orthorhombic Ag2 Ba1 Ge1 S4 in No. 23, neutral silver on the barium site (Ag$_{Ba}$), 32-site supercell, all Δμ = 0 relative to the elemental phases by MACE-MPA-0+D3(BJ) (machine-learned potential) -> formation enthalpy 5.40 eV
InGaAl2P4 in I-4, neutral P interstitial, 32-atom cell, from the pure elements by HSE06 (remark: doubtful: it includes the strain energy of another functional's geometry) -> formation enthalpy 3.65 eV
orthorhombic Ca1 O6 Pb1 Sn2 in No. 38, neutral vacant oxygen site (Va$_{O}$) (site 2 of 4), 30-site supercell, all Δμ = 0 relative to the elemental phases by mBEEF (remark: doubtful: it includes the strain energy of another functional's geometry) -> formation enthalpy 3.44 eV
monoclinic Cr1 Na2 O4 Sc1 in No. 10, neutral vacant oxygen site (Va$_{O}$) (3-fold site), 32-site supercell, all Δμ = 0 relative to the elemental phases by PBEsol -> formation enthalpy 5.57 eV
rhombohedral As5 Ga1 In7 Sb3 in No. 160, neutral indium on the arsenic site (In$_{As}$) (site 2 of 5), 48-site supercell, all Δμ = 0 relative to the elemental phases by SevenNet-l3i5 (machine-learned potential) -> formation enthalpy 1.30 eV
hexagonal Ru1 Sn2 Zr6 in No. 189, neutral vacant tin site (Va$_{Sn}$), 27-site supercell, all Δμ = 0 relative to the elemental phases by r2SCAN -> formation enthalpy 3.58 eV
hexagonal Al1 Sb2 Y6 in No. 189, neutral vacant yttrium site (Va$_{Y}$) (11-fold site), 27-site supercell, all Δμ = 0 relative to the elemental phases by MACE-MPA-0 (machine-learned potential) -> formation enthalpy 1.67 eV
tetragonal Ga5 Mg2 in No. 139, neutral vacant gallium site (Va$_{Ga}$) (8-fold site), 28-site supercell, μ_Mg at the Mg-rich limit by r²SCAN+SOC (remark: doubtful: it includes the strain energy of another functional's geometry) -> formation enthalpy 1.06 eV
monoclinic Cd2 Mg1 S3 in No. 8, neutral vacant cadmium site (Va$_{Cd}$) (site 4 of 4), 36-site supercell, all Δμ = 0 relative to the elemental phases by optPBE-vdW (remark: doubtful: it includes the strain energy of another functional's geometry) -> formation enthalpy 4.04 eV
Hf3Ti2W3C4 in P3m1, neutral Hf vacancy (site 2 of 3), 48-atom cell, from the pure elements by PET-OMat-S (machine-learned potential) -> formation enthalpy 4.24 eV
rhombohedral Ca2 Rh1 Zn3 in No. 166, neutral vacant zinc site (Va$_{Zn}$), 24-site supercell, all Δμ = 0 relative to the elemental phases by PBEsol -> formation enthalpy 1.33 eV
Ca3Au4Ge2 in C2/m, neutral Au vacancy (9-fold site), 36-atom cell, from the pure elements by r2SCAN -> formation enthalpy 1.47 eV
cubic neptunium monosulfide in No. 221, neutral vacant neptunium site (Va$_{Np}$), 32-site supercell, μ_Np at the Np-rich limit by r2SCAN (remark: doubtful: it includes the strain energy of another functional's geometry) -> formation enthalpy -1.24 eV
rhombohedral Ge1 N1 Ti2 in No. 166, neutral vacant germanium site (Va$_{Ge}$), 28-site supercell, all Δμ = 0 relative to the elemental phases by GAM (remark: doubtful: it includes the strain energy of another functional's geometry) -> formation enthalpy 2.56 eV
Ga3AlN4 in I-42m, neutral Ga vacancy (site 2 of 2), 32-atom cell, from the pure elements by MACE-MPA-0+D3(BJ) (machine-learned potential) -> formation enthalpy 7.39 eV
MnGeO3 in Cmcm, neutral Ge vacancy, 30-atom cell, from the pure elements by r²SCAN-L (remark: not the ground state; doubtful: it includes the strain energy of another functional's geometry) -> formation enthalpy 1.35 eV
trigonal Mo3 S1 Se7 Ta1 in No. 156, neutral vacant molybdenum site (Va$_{Mo}$) (site 2 of 3), 36-site supercell, all Δμ = 0 relative to the elemental phases by HSE06+D3(BJ) (remark: doubtful: it includes the strain energy of another functional's geometry) -> formation enthalpy 6.64 eV
orthorhombic Cu2 Fe2 La3 Si4 in No. 71, neutral copper on the lanthanum site (Cu$_{La}$) (15-fold site), 33-site supercell, all Δμ = 0 relative to the elemental phases by r2SCAN -> formation enthalpy 3.82 eV
triclinic Pb6 S1 Te5 in No. 2, neutral copper interstitial defect (Cu$_{i}$), 24-site supercell, all Δμ = 0 relative to the elemental phases by AM05 (remark: doubtful: it includes the strain energy of another functional's geometry) -> formation enthalpy 0.94 eV
tetragonal Al5 Pd1 in No. 140, neutral vacant aluminum site (Va$_{Al}$) (10-fold site), 48-site supercell, μ_Al at the Al-rich limit by HSE06 (remark: doubtful: it includes the strain energy of another functional's geometry) -> formation enthalpy 0.82 eV
monoclinic Ga5 N2 P2 Sb1 in No. 8, neutral vacant gallium site (Va$_{Ga}$) (site 3 of 5), 30-site supercell, all Δμ = 0 relative to the elemental phases by PBEsol -> formation enthalpy 2.39 eV
LaMn2Al2C in P4/mmm, neutral Mn vacancy, 24-atom cell, from the pure elements by HSE06 (remark: doubtful: it includes the strain energy of another functional's geometry) -> formation enthalpy 1.59 eV
orthorhombic Bi6 Ca4 O13 in No. 38, neutral lithium interstitial defect (Li$_{i}$), 46-site supercell, all Δμ = 0 relative to the elemental phases by HSE06 (remark: doubtful: it includes the strain energy of another functional's geometry) -> formation enthalpy -0.03 eV
orthorhombic Ge6 Mo2 Ti1 in No. 21, neutral vacant molybdenum site (Va$_{Mo}$), 36-site supercell, all Δμ = 0 relative to the elemental phases by r2SCAN -> formation enthalpy 1.84 eV
tetragonal Al5 Co2 Ni2 Pt1 in No. 99, neutral aluminum on the nickel site (Al$_{Ni}$) (site 1 of 2), 40-site supercell, all Δμ = 0 relative to the elemental phases by LDA (remark: doubtful: it includes the strain energy of another functional's geometry) -> formation enthalpy 1.94 eV
orthorhombic Fe4 Pd3 Pt1 in No. 65, neutral vacant palladium site (Va$_{Pd}$) (site 1 of 3), 32-site supercell, all Δμ = 0 relative to the elemental phases by PBEsol -> formation enthalpy 2.36 eV
triclinic Hf2 S3 Se5 Zr2 in No. 1, neutral zirconium on the hafnium site (Zr$_{Hf}$) (next to 6 Se), 24-site supercell, all Δμ = 0 relative to the elemental phases by r2SCAN (remark: doubtful: it includes the strain energy of another functional's geometry) -> formation enthalpy -0.02 eV
tetragonal C1 Co2 Mg1 Rh1 in No. 123, neutral carbon on the cobalt site (C$_{Co}$), 30-site supercell, all Δμ = 0 relative to the elemental phases by PET-OMat-S (machine-learned potential) -> formation enthalpy 2.60 eV
rhombohedral copper disulfide in No. 166, neutral copper on the sulfur site (Cu$_{S}$), 24-site supercell, μ_Cu at the Cu-rich limit by PBEsol -> formation enthalpy 0.81 eV
rhombohedral In1 O3 Sc1 in No. 146, neutral vacant oxygen site (Va$_{O}$) (site 1 of 2), 40-site supercell, all Δμ = 0 relative to the elemental phases by MACE-MPA-0 (machine-learned potential) -> formation enthalpy 5.00 eV
monoclinic Hg1 Mg1 Te6 Zn4 in No. 8, neutral copper interstitial defect (Cu$_{i}$), 36-site supercell, all Δμ = 0 relative to the elemental phases by r²SCAN+SOC (remark: doubtful: it includes the strain energy of another functional's geometry) -> formation enthalpy 1.87 eV
triclinic Cd4 Hg1 S2 Se3 in No. 1, neutral selenium on the sulfur site (Se$_{S}$) (next to 4 Cd), 30-site supercell, all Δμ = 0 relative to the elemental phases by HSE06 -> formation enthalpy 0.04 eV